When an O atom (bonded to 2 In, 1 Ga and 1 Zn; 3.51 Å from the defect) at an O vacancy (charge 0; the missing O was bonded to 2 In and 1 Ga; nearest metals Ga at 1.9 Å, In at 1.9 Å, In at 2.4 Å, Zn at 3.3 Å and Zn at 3.4 Å) in a-InGaZnO$_4$ at a low density of 4.75 g/cm³ is calculated with HSE06 on r2SCAN geometries (remark: such values missed their lab check; a learned potential made the glass; the structure isn't a minimum in HSE06; the sign means little, as η is near 1), the ¹⁷O quadrupolar coupling constant C_Q is -3.47 MHz.